r2SCAN meta-GGA gives the (001) AuTa<sub>2</sub> surface (P4<sub>2</sub>/mnm) (terminated by 4 Ta over Ta<sub>6</sub>Au<sub>5</sub>) a workfunction of 3.95 eV.

r2SCAN meta-GGA predicts that the (001) gamma-CuTi-type AgZr surface (terminated by Ag over Zr) has a workfunction of 4.21 eV.

r2SCAN meta-GGA predicts that the (111) Cr3Si-type AlMo<sub>3</sub> surface (terminated by 3 Mo over Al) has a workfunction of 3.99 eV.

r2SCAN meta-GGA gives the (0001) surface of Hf2Fe12P7 (P-6) (ending in HfFe6P3 over HfFe6P4) a workfunction of 4.47 eV.

r2SCAN meta-GGA predicts that the (100) FeTaAs surface (Pnma) (terminated by Ta over Ta) has a workfunction of 4.23 eV.

r2SCAN meta-GGA gives the (0001) ordered Hf<sub>0.25</sub>Zr<sub>0.75</sub>Ru surface (R-3m) (terminated by half a plane of Ru over Zr, Ru, Zr, Ru and Hf) a workfunction of 3.61 eV.

r2SCAN meta-GGA gives the (103) ZnSrBa surface (I4mm) (terminated by Sr over Zn) a workfunction of 2.63 eV.

r2SCAN+rVV10 predicts that the (20-1) surface of Cu2ZnSnTeSe3 (Cm) (ending in Se over 2 Cu) has a workfunction of 5.43 eV.

r2SCAN meta-GGA predicts that the (101) surface of ScRh2Ge (I4/mmm) (ending in half a plane of Ge over Rh) has a workfunction of 4.56 eV.

r2SCAN meta-GGA predicts that the (001) surface of TaVW (Imma) (ending in 2 V over Ta) has a workfunction of 3.53 eV.

r2SCAN meta-GGA predicts that the (102) PdIrLa<sub>2</sub>As<sub>2</sub>O<sub>2</sub> surface (P-4m2) (terminated by IrO over As) has a workfunction of 3.62 eV.

r2SCAN meta-GGA predicts that the (101) ScLaGe surface (I4/mmm) (terminated by Ge over Sc) has a workfunction of 4.16 eV.

r2SCAN meta-GGA gives the (102) Al<sub>2</sub>NiCo surface (P4/mmm) (terminated by Al2NiCo over Al2NiCo) a workfunction of 4.79 eV.

r2SCAN meta-GGA gives the (010) Ti<sub>9</sub>ScN<sub>9</sub> surface (P-1) (terminated by TiN over TiN, TiN, TiN and ScN) a workfunction of 3.52 eV.

r2SCAN meta-GGA predicts that the (110) surface of Cr (Pm-3n) (ending in half a plane of Cr over Cr) has a workfunction of 4.12 eV. As measured, Cr (phase not stated) has a work function of 4.5 eV (thermionic).

r2SCAN meta-GGA predicts that the (100) Al<sub>20</sub>Cr<sub>2</sub>Y surface (Fd-3m) (terminated by Y (out of YAl<sub>4</sub>) over 4 Al) has a workfunction of 3.73 eV.

r2SCAN meta-GGA predicts that the (010) Co<sub>5</sub>La surface (Imma) (terminated by Co over 2 Co) has a workfunction of 4.82 eV.

r2SCAN meta-GGA gives the (211) ordered W<sub>0.875</sub>Mo<sub>0.125</sub> surface (Im-3m) (terminated by 4 W over W<sub>3</sub>Mo) a workfunction of 4.31 eV.

r2SCAN meta-GGA predicts that the (100) surface of Ru2TiGe (Fm-3m) (ending in half a plane of Ru over TiGe) has a workfunction of 3.49 eV.

r2SCAN meta-GGA predicts that the (100) E-phase Al<sub>18</sub>Cr<sub>2</sub>Mg<sub>3</sub> surface (terminated by MgAl<sub>4</sub> over 2 Al) has a workfunction of 4.00 eV.

r2SCAN meta-GGA gives the (110) PdLaAs<sub>2</sub> surface (Cmcm) (terminated by La over As) a workfunction of 3.09 eV.

r2SCAN meta-GGA predicts that the (010) AlTi<sub>3</sub>O surface (Cmcm) (terminated by half a plane of O over Ti) has a workfunction of 3.59 eV.

r2SCAN meta-GGA gives the (111) Co<sub>16</sub>Ta<sub>6</sub>Si<sub>7</sub> G phase surface (terminated by 3 Co over Co<sub>2</sub>Si<sub>4</sub>) a workfunction of 4.28 eV.

r2SCAN meta-GGA predicts that the (111) FeSi-type AlPt surface (terminated by 3 Al over 3 Pt) has a workfunction of 4.46 eV.

r2SCAN meta-GGA predicts that the (110) surface of HfTaFe4 (F-43m) (ending in HfTaFe2 over 2 Fe) has a workfunction of 4.08 eV.

r2SCAN meta-GGA predicts that the (10-11) Al<sub>7</sub>Cu<sub>2</sub>Ca<sub>3</sub> surface (R-3m) (terminated by Ca over Al, Ca and Cu) has a workfunction of 2.81 eV.

r2SCAN meta-GGA predicts that the (101) Cr<sub>2</sub>YSi<sub>2</sub> surface (I4/mmm) (terminated by Cr over Si) has a workfunction of 4.11 eV.

r2SCAN meta-GGA gives the (110) GaNb<sub>5</sub> surface (Cmmm) (terminated by half a plane of Ga over Nb) a workfunction of 4.20 eV.

r2SCAN meta-GGA predicts that the (010) Co<sub>3</sub>B surface (Pnma) (terminated by half a plane of Co over CoB) has a workfunction of 4.39 eV.

r2SCAN meta-GGA predicts that the (001) MnCoYBaO<sub>5</sub> surface (Pm) (terminated by O over Ba) has a workfunction of 2.38 eV.

r2SCAN meta-GGA gives the (100) L12 SnNi<sub>3</sub> surface (terminated by NiSn over 2 Ni) a workfunction of 4.44 eV.

r2SCAN meta-GGA predicts that a hexagonal samarium iridium boride SmIr₃B₂(10-11) slab (P6/mmm) (terminated by a half-occupied layer of Ir over B) has a workfunction of 3.99 eV.